With HSE06 on r2SCAN geometries, we obtain for an O atom (bonded to 1 In, 1 Ga and 1 Zn; 3.45 Å from the defect) at an O vacancy (charge +2; the missing O was bonded to 2 Ga and 1 Zn; nearest metals Zn at 2.2 Å, In at 2.5 Å, Ga at 2.7 Å, Ga at 3.0 Å and Zn at 3.2 Å) in amorphous In-Ga-Zn-O (In:Ga:Zn = 2:3:1) (remark: such values missed their lab check; a learned potential made the glass) a C_Q (e²qQ/h) of ¹⁷O of -2.48 MHz.
Calculations on an O atom (of a hydroxyl; neighbours Ga at 1.85 Å (which has 4 O), Zn at 2.00 Å (4 O), Zn at 2.32 Å (5 O); H at 1.002 Å; 1.0 Å from the defect) at interstitial H (charge +1; as a hydroxyl; nearest metals Zn at 2.2 Å, Ga at 2.5 Å, Zn at 2.5 Å, Zn at 2.9 Å and Ga at 3.0 Å) in a-GaZnO (Ga:Zn = 1:2) with LAK on r2SCAN geometries (remark: such values missed their lab check; a learned potential made the glass; the sign means little, as η is near 1) yield a C_Q (e²qQ/h) of ¹⁷O of -4.87 MHz and a quadrupolar asymmetry of 0.95.
With LAK on r2SCAN geometries, we obtain for an O atom (bonded to 4 Zn at 1.97 to 1.99 Å) in a-InZnO (In:Zn = 1:5) (melt-quench model no. 3, without defects) (remark: such values missed their lab check; a learned potential made the glass) a C_Q (e²qQ/h) of ¹⁷O of 1.06 MHz.
With LAK on r2SCAN geometries, we obtain for an O atom (bonded to 4 In; 2.80 Å from the defect) at an O vacancy (charge +2; the missing O was bonded to 3 In; nearest metals In at 2.0 Å, In at 2.1 Å, In at 2.2 Å, In at 3.4 Å and In at 3.6 Å) in amorphous In2O3 (remark: such values missed their lab check; a learned potential made the glass) a C_Q (e²qQ/h) of ¹⁷O of 1.03 MHz.
Calculations on an O atom (bonded to 4 In at 2.09 to 2.31 Å) in a-InZnO (In:Zn = 1:1) (melt-quench model no. 5, without defects) with LAK on r2SCAN geometries (remark: such values missed their lab check; a learned potential made the glass) yield a C_Q (e²qQ/h) of ¹⁷O of -3.17 MHz.
With r²SCAN, we obtain for an O atom (bonded to 2 Ga and 1 Zn; 2.75 Å from the defect) at an O vacancy (charge 0; the missing O was bonded to 2 Ga and 1 Zn; nearest metals Ga at 1.5 Å, Ga at 1.6 Å, Zn at 1.6 Å, Zn at 3.7 Å and Ga at 3.8 Å) in a-GaZnO (Ga:Zn = 2:1) (remark: such values missed their lab check; a learned potential made the glass) a C_Q (e²qQ/h) of ¹⁷O of 5.28 MHz and a quadrupolar asymmetry of 0.23.
With LAK on r2SCAN geometries, we obtain for an O atom (bonded to 2 In and 2 Ga; 3.52 Å from the defect) at interstitial H (charge -1; as a hydroxyl; nearest metals Ga at 2.6 Å, In at 2.7 Å, In at 2.8 Å, In at 3.0 Å and In at 3.4 Å) in amorphous In-Ga-Zn oxide (In:Ga:Zn = 3:2:1) (remark: such values missed their lab check; a learned potential made the glass; it may ionize in a larger cell; metals trap two of the electrons, and in HSE06 such forms are almost never as stable as charge +1) a C_Q (e²qQ/h) of ¹⁷O of -2.20 MHz.
With LAK on r2SCAN geometries, we obtain for an O atom (bonded to 4 In; 3.31 Å from the defect) at interstitial H (charge -1; as a hydroxyl; nearest metals Ga at 2.4 Å, In at 2.5 Å, In at 2.6 Å, In at 2.6 Å and In at 2.9 Å) in amorphous In-Ga oxide (In:Ga = 2:1) (remark: such values missed their lab check; a learned potential made the glass; it may ionize in a larger cell; metals trap two of the electrons, and in HSE06 such forms are almost never as stable as charge +1; the sign means little, as η is near 1) a C_Q (e²qQ/h) of ¹⁷O of -2.77 MHz.
With HSE06 on r2SCAN geometries, we obtain for an O atom (bonded to 3 In and 1 Zn; 2.47 Å from the defect) at an O vacancy with one H 3.6 Å away (charge -1; as H on metal; the missing O was bonded to 3 In and 1 Ga; the metals nearest to the vacant site are Zn at 1.5 Å, Ga at 1.6 Å, In at 2.5 Å, Zn at 2.8 Å and Zn at 3.5 Å) in amorphous In-Ga-Zn-O (In:Ga:Zn = 3:1:2) (remark: such values missed their lab check; a learned potential made the glass; it may ionize in a larger cell; metals trap two of the electrons, and in HSE06 such forms are almost never as stable as charge +1) a C_Q (e²qQ/h) of ¹⁷O of 2.22 MHz.
Calculations on an O atom (bonded to 1 In and 2 Zn; to 2 In and 2 Zn without the defect; 2.96 Å from the defect) at an O vacancy holding two H (charge 0; as two H on metals; the missing O was bonded to 4 In; nearest metals In at 2.1 Å, In at 2.3 Å, In at 2.4 Å, In at 2.8 Å and Zn at 3.7 Å) in a-InZnO (In:Zn = 2:1) with r²SCAN (remark: such values missed their lab check; a learned potential made the glass; the sign means little, as η is near 1) yield a C_Q (e²qQ/h) of ¹⁷O of 2.70 MHz and a quadrupolar asymmetry of 0.96.
With HSE06 on r2SCAN geometries, we obtain for an O atom (bonded to 3 In, 1 Ga and 1 Zn; to 3 In and 1 Zn without the defect; 3.27 Å from the defect) at interstitial H (charge +1; as a hydroxyl; nearest metals Ga at 2.7 Å, In at 2.7 Å, In at 2.8 Å, In at 2.9 Å and In at 3.0 Å) in amorphous In-Ga-Zn-O (In:Ga:Zn = 4:1:1) (remark: such values missed their lab check; a learned potential made the glass; includes a lasting rearrangement of the glass) a C_Q (e²qQ/h) of ¹⁷O of 3.17 MHz.
Calculations on an O atom (bonded to 2 In and 1 Ga; 3.40 Å from the defect) at an O vacancy (charge +2; the missing O was bonded to 2 In and 1 Zn; nearest metals Zn at 1.7 Å, In at 2.5 Å, In at 2.6 Å, In at 3.4 Å and In at 3.5 Å) in amorphous In-Ga-Zn oxide (In:Ga:Zn = 10:1:1) with r²SCAN (remark: such values missed their lab check; a learned potential made the glass) yield a C_Q (e²qQ/h) of ¹⁷O of 4.66 MHz and a quadrupolar asymmetry of 0.54.
With HSE06 on r2SCAN geometries, we obtain for an O atom (bonded to 1 In and 2 Zn; 3.63 Å from the defect) at an O vacancy (charge +2; the missing O was bonded to 2 In, 1 Ga and 1 Zn; nearest metals In at 2.3 Å, Zn at 2.5 Å, Ga at 2.8 Å, In at 2.8 Å and Ga at 3.0 Å) in amorphous In-Ga-Zn-O (In:Ga:Zn = 1:1:2) (remark: such values missed their lab check; a learned potential made the glass) a C_Q (e²qQ/h) of ¹⁷O of 4.36 MHz.
With r2SCAN with semicore states, we obtain for an O atom (bonded to 1 In and 2 Ga at 1.80 to 2.18 Å) (the highest in coupling of 3 such) in a-InGaO (In:Ga = 1:5) (melt-quench model no. 4, without defects) (remark: such values missed their lab check; a learned potential made the glass) a C_Q (e²qQ/h) of ¹⁷O of 5.31 MHz.
Calculations on an O atom (bonded to 1 In, 2 Ga and 1 Zn at 1.92 to 2.15 Å) in amorphous In-Ga-Zn-O (In:Ga:Zn = 1:2:1) (melt-quench model no. 8, without defects) with r2SCAN with semicore states (remark: such values missed their lab check; a learned potential made the glass; the sign means little, as η is near 1) yield a C_Q (e²qQ/h) of ¹⁷O of 1.52 MHz.
With HSE06 on r2SCAN geometries, we obtain for an O atom (bonded to 3 In and 1 Ga; 3.99 Å from the defect) at interstitial H (charge -1; as H on metal; nearest metals In at 1.7 Å, Ga at 2.4 Å, Ga at 2.9 Å, In at 2.9 Å and In at 3.2 Å) in amorphous In-Ga-Zn-O (In:Ga:Zn = 3:1:1) (remark: such values missed their lab check; a learned potential made the glass; usually not the lowest form at this charge) a C_Q (e²qQ/h) of ¹⁷O of 2.64 MHz.
Calculations on an O atom (bonded to 1 In, 2 Ga and 1 Zn; 3.97 Å from the defect) at interstitial H (charge +1; as a hydroxyl; nearest metals Zn at 2.4 Å, Zn at 2.4 Å, Zn at 2.5 Å, In at 2.8 Å and Ga at 2.8 Å) in amorphous In-Ga-Zn oxide (In:Ga:Zn = 1:3:6) with LAK on r2SCAN geometries (remark: such values missed their lab check; a learned potential made the glass; includes a lasting rearrangement of the glass) yield a C_Q (e²qQ/h) of ¹⁷O of -1.84 MHz.
Calculations on an O atom (bonded to 1 In, 1 Ga and 2 Zn; 3.43 Å from the defect) at interstitial H (charge +1; as a hydroxyl; nearest metals Zn at 2.3 Å, Zn at 2.4 Å, Zn at 2.6 Å, In at 2.8 Å and Zn at 3.0 Å) in amorphous In-Ga-Zn-O (In:Ga:Zn = 5:1:3) with r²SCAN (remark: such values missed their lab check; a learned potential made the glass) yield a C_Q (e²qQ/h) of ¹⁷O of 2.97 MHz and a quadrupolar asymmetry of 0.53.
With LAK on r2SCAN geometries, we obtain for an O atom (bonded to 1 In, 1 Ga and 1 Zn; 2.99 Å from the defect) at an O vacancy holding one H (charge -1; as H on metal; the missing O was bonded to 1 Ga and 3 Zn; nearest metals Zn at 1.7 Å, Ga at 2.1 Å, Zn at 2.5 Å, Zn at 2.8 Å and In at 2.8 Å) in amorphous In-Ga-Zn-O (In:Ga:Zn = 2:1:2) (remark: such values missed their lab check; a learned potential made the glass; it may ionize in a larger cell; metals trap two of the electrons, and in HSE06 such forms are almost never as stable as charge +1) a C_Q (e²qQ/h) of ¹⁷O of 5.19 MHz.
With r²SCAN, we obtain for an O atom (bonded to 2 In and 1 Zn; to 2 In and 2 Zn without the defect; 2.44 Å from the defect) at an O vacancy (charge +2; the missing O was bonded to 2 In and 2 Zn; nearest metals Zn at 1.9 Å, In at 1.9 Å, Zn at 2.0 Å, In at 2.5 Å and Zn at 3.0 Å) in a-InZnO (In:Zn = 1:2) (remark: such values missed their lab check; a learned potential made the glass) a C_Q (e²qQ/h) of ¹⁷O of 4.02 MHz and a quadrupolar asymmetry of 0.35.
With HSE06 on r2SCAN geometries, we obtain for an O atom (bonded to 3 In and 1 Ga; 3.51 Å from the defect) at interstitial H (charge -1; as a hydroxyl; nearest metals Ga at 2.3 Å, In at 2.6 Å, In at 2.8 Å, Ga at 3.0 Å and In at 3.3 Å) in a-InGaO (In:Ga = 3:1) (remark: such values missed their lab check; a learned potential made the glass; the structure isn't a minimum in HSE06; it may ionize in a larger cell; metals trap two of the electrons, and in HSE06 such forms are almost never as stable as charge +1; includes a lasting rearrangement of the glass) a C_Q (e²qQ/h) of ¹⁷O of -3.30 MHz.
Calculations on an O atom (neighbours Ga at 1.83 Å (which has 4 O), Ga at 1.92 Å (5 O), In at 2.12 Å (6 O); 3.65 Å from the defect) at an O vacancy (charge 0; the missing O was bonded to 1 In and 2 Ga; nearest metals In at 1.2 Å, Ga at 1.6 Å, Ga at 3.2 Å, Ga at 3.3 Å and Ga at 3.4 Å) in amorphous In-Ga-Zn-O (In:Ga:Zn = 1:4:1) with r²SCAN (remark: such values missed their lab check; a learned potential made the glass; includes a lasting rearrangement of the glass) yield a C_Q (e²qQ/h) of ¹⁷O of 4.71 MHz and a quadrupolar asymmetry of 0.57.
With HSE06 on r2SCAN geometries, we obtain for an O atom (bonded to 3 In and 1 Zn; 2.88 Å from the defect) at interstitial H (charge -1; as H on metal; nearest metals Zn at 1.7 Å, In at 2.0 Å, Zn at 2.5 Å, Zn at 3.2 Å and In at 3.3 Å) in a-InZnO (In:Zn = 5:1) (remark: such values missed their lab check; a learned potential made the glass; usually not the lowest form at this charge) a C_Q (e²qQ/h) of ¹⁷O of 2.36 MHz.
With r²SCAN, we obtain for an O atom (bonded to 1 In and 2 Zn; to 2 In and 2 Zn without the defect; 3.91 Å from the defect) at interstitial H (charge -1; as H on metal; nearest metals Zn at 1.7 Å, In at 1.9 Å, Zn at 2.2 Å, Zn at 3.3 Å and In at 3.5 Å) in amorphous In-Ga-Zn oxide (In:Ga:Zn = 5:1:6) (remark: such values missed their lab check; a learned potential made the glass; usually not the lowest form at this charge) a C_Q (e²qQ/h) of ¹⁷O of 3.51 MHz and a quadrupolar asymmetry of 0.63.